Task: estimate the vdW-DF-C09 result for CoNiSi in Pnma (at 15 GPa).
Answer: mean density of states in a window of roughly ±0.4 eV centred on E$_{F}$ 0.733 states/eV per atom